With r2SCAN+rVV10, we obtain for KCeTe₄ (No. 125) an electric field gradient (EFG) V_zz at potassium nuclei of -0.32 ×10²¹ V/m², an EFG asymmetry (K) of 0.00, a K quadrupolar coupling magnitude of 0.472 MHz, a maximum potassium nuclear quadrupole resonance (NQR) frequency of 0.236 MHz, an electric field gradient (EFG) V_zz at tellurium nuclei of 71.6 ×10²¹ V/m² and an EFG asymmetry (Te) of 0.16.
With DFT-r2SCAN, we obtain for Mg₆FeGa₂ (No. 189) an electric field gradient (EFG) V_zz at iron nuclei of 1.72 ×10²¹ V/m², an EFG asymmetry (Fe) of 0.37, an electric field gradient (EFG) V_zz at gallium nuclei of 7.15 ×10²¹ V/m², an EFG asymmetry (Ga) of 0.17, a Ga quadrupolar coupling magnitude of 29.6 MHz and a maximum gallium nuclear quadrupole resonance (NQR) frequency of 14.8 MHz.
Calculations on Sr2Ir3As4 (Fmmm) with DFT-r2SCAN yield an electric field gradient (EFG) V_zz at strontium nuclei of 3.66 ×10²¹ V/m², an EFG asymmetry (Sr) of 0.08, a Sr quadrupolar coupling magnitude of 27.0 MHz, a maximum strontium nuclear quadrupole resonance (NQR) frequency of 4.50 MHz, an electric field gradient (EFG) V_zz at arsenic nuclei of -13.9 ×10²¹ V/m² and an EFG asymmetry (As) of 0.09.
With DFT-r2SCAN, we obtain for LiCe2HO3 (Immm) an electric field gradient (EFG) V_zz at lithium nuclei of -0.28 ×10²¹ V/m², an EFG asymmetry (Li) of 0.49, a Li quadrupolar coupling magnitude of 0.275 MHz, a maximum lithium nuclear quadrupole resonance (NQR) frequency of 0.143 MHz, an electric field gradient (EFG) V_zz at hydrogen nuclei of 0.26 ×10²¹ V/m² and an EFG asymmetry (H) of 0.16.
With DFT-r2SCAN, we obtain for KBaScF₆ (No. 163) an electric field gradient (EFG) V_zz at potassium nuclei of 2.08 ×10²¹ V/m², an EFG asymmetry (K) of 0.00, a K quadrupolar coupling magnitude of 3.03 MHz, a maximum potassium nuclear quadrupole resonance (NQR) frequency of 1.52 MHz, an electric field gradient (EFG) V_zz at barium nuclei of 5.47 ×10²¹ V/m² and an EFG asymmetry (Ba) of 0.00.
Calculations on CsSb₂ (No. 12) with r2SCAN+rVV10 yield an electric field gradient (EFG) V_zz at cesium nuclei of -7.19 ×10²¹ V/m², an EFG asymmetry (Cs) of 0.82, a Cs quadrupolar coupling magnitude of 0.596 MHz and a maximum cesium nuclear quadrupole resonance (NQR) frequency of 0.119 MHz.
Calculations on Zr6BI12 (R-3) with r2SCAN+rVV10 yield an electric field gradient (EFG) V_zz at zirconium nuclei of 2.48 ×10²¹ V/m², an EFG asymmetry (Zr) of 0.47, a Zr quadrupolar coupling magnitude of 10.6 MHz, a maximum zirconium nuclear quadrupole resonance (NQR) frequency of 3.04 MHz and an electric field gradient (EFG) V_zz at boron nuclei of 0.00 ×10²¹ V/m².
Calculations on NaCuF₃ (No. 14) with r2SCAN+U yield an electric field gradient (EFG) V_zz at sodium nuclei of -0.59 ×10²¹ V/m², an EFG asymmetry (Na) of 0.82, a Na quadrupolar coupling magnitude of 1.48 MHz and a maximum sodium nuclear quadrupole resonance (NQR) frequency of 0.816 MHz.
Calculations on AgInTeS (No. 9) with r2SCAN+rVV10 yield an electric field gradient (EFG) V_zz at silver nuclei of 4.85 ×10²¹ V/m², an EFG asymmetry (Ag) of 0.86, an electric field gradient (EFG) V_zz at indium nuclei of 0.79 ×10²¹ V/m², an EFG asymmetry (In) of 0.88, an In quadrupolar coupling magnitude of 14.8 MHz and a maximum indium nuclear quadrupole resonance (NQR) frequency of 2.31 MHz.
With r2SCAN+rVV10, we obtain for Ba₂ZnZrSe₅ (No. 36) an electric field gradient (EFG) V_zz at zinc nuclei of 6.96 ×10²¹ V/m², an EFG asymmetry (Zn) of 0.38, a Zn quadrupolar coupling magnitude of 20.5 MHz, a maximum zinc nuclear quadrupole resonance (NQR) frequency of 6.00 MHz, an electric field gradient (EFG) V_zz at zirconium nuclei of -6.35 ×10²¹ V/m² and an EFG asymmetry (Zr) of 0.35.
Calculations on Co₂NiGe (No. 123) with DFT-r2SCAN yield an electric field gradient (EFG) V_zz at cobalt nuclei of 4.96 ×10²¹ V/m², an EFG asymmetry (Co) of 0.12, a Co quadrupolar coupling magnitude of 50.3 MHz, a maximum cobalt nuclear quadrupole resonance (NQR) frequency of 10.8 MHz, an electric field gradient (EFG) V_zz at nickel nuclei of -5.00 ×10²¹ V/m² and an EFG asymmetry (Ni) of 0.00.
With DFT-r2SCAN, we obtain for Eu₂Tl₃In (No. 156) an electric field gradient (EFG) V_zz at indium nuclei of 3.79 ×10²¹ V/m², an EFG asymmetry (In) of 0.08, an In quadrupolar coupling magnitude of 70.7 MHz and a maximum indium nuclear quadrupole resonance (NQR) frequency of 11.8 MHz.